* B2 ScCd: r²SCAN cell volume per atom 21.9 Å3/atom
* antifluorite Li2S [Fm-3m, no. 225], P = 1.5 GPa: GW (G₀W₀@PBE) theoretical direct band gap 6.255 eV
* ordered W0.75Mo0.25 [P4/mmm, no. 123]: PBE (remark: doubtful) Fermi-surface average of vF 6.131 10⁵ m/s
* zinc-blende CdTe [F-43m, no. 216], -1.5% biaxial (110) strain at constant perpendicular cell length: AM05+SOC hole effective mass mh* harmonically averaged over directions 0.107 mₑ, strain energy 4.604 meV/atom, direction-averaged in-plane stress σip (positive for tension) -1.409 GPa; vs expt.: unstrained CdTe (F-43m): hole mass 0.63 m_e